Simulation summary

formula  symmetry  system  theory  computed smallest direct gap [eV]
Cd₂HgTe₃  Cc, no. 9  (010)-oriented surface, slab thickness = 13.8 Å  HISS  1.853
HgS₃Se₂Zn₄  Imm2, no. 44  (100)-oriented surface, slab thickness = 5.9 Å  DFT (PBEsol)  1.597